Calculated properties

At the PBEsol on HSE06 geometries level, Zn on B's site in cubic BN (charge +1, spin 1, about C3v symmetry, nucleus: B with 4 N at 1.56 to 1.57 Å, 2.8 Å from the atom with the most spin, mean of 3 alike) shows an isotropic component of the boron-11 hyperfine interaction of -1.38 MHz, a ¹¹B anisotropic hyperfine constant b (A∥ = a + 2b) of 0.19 MHz, a boron-11 quadrupole coupling constant (QCC) of -0.07 MHz and a Voronoi spin population of the atom of -0.001 electrons.